Simulation summary

Q: What does rev-vdW-DF2 give for the reaction TiBr4* + Si* → TiBr3* + SiBr* on Si/Ti-terminated C54-TiSi2(131) (axes a < b < c) (remark: this method puts whole depositions too far uphill)?
A: The reaction energy E_rxn, non-interacting separate adsorbates is 0.54 eV.

Q: What does rev-vdW-DF2//r2SCAN+rVV10 give for the etch step *MoO2Cl + *Cl → MoO2Cl2(g) (the Mo is an adatom, and takes Cl from the terrace) on Mo(110) with a terrace Cl coverage of 0.9 nm⁻² (lateral cell area of 1.12 nm²) (remark: not checked against measurements)?
A: The E_rxn to the isolated products is 5.43 eV, the ΔE_rxn before desorption of the products is 0.61 eV, the desorption energy of the volatile product is 4.82 eV, the reaction energy to the most stable adsorbed product state found is 0.44 eV and the desorption energy of the gaseous product from its lowest adsorbed form found is 4.99 eV.